First-principles data

Calculations on 6-layer MoS₂ with stacking order AbA-CaC-AbA-BcB-AbA-BcB (atomic planes listed from the bottom, A/B/C for anions and a/b/c for cations) with r2SCAN+rVV10 (remark: not checked against measurements) yield an interlayer binding energy per unit area per interface of 22.17 meV Å⁻². Calculations on single-layer MoS₂ stacked on polar single-layer CuGaP₂Se₆ (2×2 on 1×1 supercell, polar layer strained to match, polarization pointing away from MoS₂, which sits on the Cu-free side) with rev-vdW-DF2 (remark: not checked against measurements; sensitive to the choice of valence shells) yield an interlayer adhesion energy of 17.56 meV Å⁻² and an interlayer spacing d (between the facing atomic planes) of 3.340 angstrom. With r2SCAN+rVV10, we obtain for the bilayer of one GaSe-type InTe layer on one polar α-In₂Se₃-type Ga₂Se₃ layer (√3×√3 on 2×2 cells, rotated by 30°, the polar layer strained to fit, the polar layer's dipole away from GaSe-type InTe, which lies on its sixfold side) (remark: not checked against measurements) an interlayer adhesion energy of 12.51 meV Å⁻², an interlayer spacing d (between the facing atomic planes) of 3.630 angstrom, a ΔV (vacuum above minus vacuum below) of -1.252 V and an electron transfer from the polar layer to GaSe-type InTe of -1.46 ×10¹² cm⁻². With optB86b-vdW, we obtain for a two-layer H-WTe₂ slab in parallel orientation shearing from AbA-BcB to AbA-CaC stacking order (atomic planes listed from the bottom, A/B/C for anions and a/b/c for cations) (remark: not checked against measurements; sensitive to the choice of valence shells) an interlayer adhesion energy of 24.51 meV Å⁻², a sliding energy barrier of 21.11 meV per unit cell, a sliding energy barrier per unit area of 1.960 meV Å⁻² and a max. interlayer shear stress of 488 MPa.